Simulation summary

Zr2Ti3Co2 (space group C2/m)
functional: r2SCAN
Zr 4d orbital occupancy per atom: 3.1
occupied Zr 4d band centre relative to EF: -1.58 eV
Ti 3d orbital occupancy per atom: 3.0
occupied Ti 3d band centre relative to EF: -1.59 eV
Co 3d orbital occupancy per atom: 7.9
occupied Co 3d band centre relative to EF: -2.02 eV

K2Ca2AsP (space group P4mm)
functional: r²SCAN+rVV10
P 3p orbital occupancy per atom: 4.9
mean energy of the filled phosphorus 3p states measured from the valence band edge: -0.54 eV

Er3NiAl3Ge2 (space group P-62m)
functional: r2SCAN
Ge 4s orbital occupancy per atom: 1.2
occupied Ge 4s band centre relative to EF: -9.26 eV
Ge 4p orbital occupancy per atom: 3.0
occupied Ge 4p band centre relative to EF: -3.17 eV

Cs2UCl2F4 (space group C2/m)
functional: r²SCAN+U
Cl 3p orbital occupancy per atom: 5.6
mean energy of the filled chlorine 3p states measured from the valence band edge: -2.73 eV
F 2p orbital occupancy per atom: 5.5
mean energy of the filled fluorine 2p states measured from the valence band edge: -4.63 eV

CuC10N2H8Br4 (space group P-1)
functional: r²SCAN+rVV10
C 2p orbital occupancy per atom: 2.7
mean energy of the filled carbon 2p states measured from the valence band edge: -5.72 eV
Br 4p orbital occupancy per atom: 5.3
mean energy of the filled bromine 4p states measured from the valence band edge: -2.15 eV

Tl2USi4O12 (space group C2/c)
functional: r2SCAN
Tl 6s orbital occupancy per atom: 1.9
mean energy of the filled thallium 6s states measured from the valence band edge: -2.39 eV
Tl 6p orbital occupancy per atom: 0.4
mean energy of the filled thallium 6p states measured from the valence band edge: -2.63 eV
U 6d orbital occupancy per atom: 1.7
mean energy of the filled uranium 6d states measured from the valence band edge: -3.36 eV

Ni5PdP2 (space group Immm)
functional: r2SCAN
Ni 3d orbital occupancy per atom: 8.8
occupied Ni 3d band centre relative to EF: -2.25 eV
Pd 4d orbital occupancy per atom: 9.3
occupied Pd 4d band centre relative to EF: -2.82 eV
P 3p orbital occupancy per atom: 3.7
occupied P 3p band centre relative to EF: -5.86 eV

La4Ni4Bi3Sb5 (space group P-4m2)
functional: r²SCAN+rVV10
La 5d orbital occupancy per atom: 2.3
La 4f orbital occupancy per atom: 0.2
occupied La 4f band centre relative to EF: -1.64 eV
Ni 3d orbital occupancy per atom: 9.0
occupied Ni 3d band centre relative to EF: -1.66 eV
Bi 6s orbital occupancy per atom: 1.7